{"formula": "atomic F on the Mo(111) surface", "case": "the most weakly bound atom of an adsorbed layer of 5.8 F atoms/nm² (3 per cell), with the others left on the surface, most stable site", "xc": "rev-vdW-DF2", "remark": "metastable, as a structure with another adatom moved lies lower", "height h of F above the top atoms of the bare surface [Å]": 1.36, "F–Mo NN distance [Å]": 2.09, "nearest-neighbor F–F distance between this atom and the rest of the layer [Å]": 4.45, "partial charge on F from Bader analysis [e]": -0.71}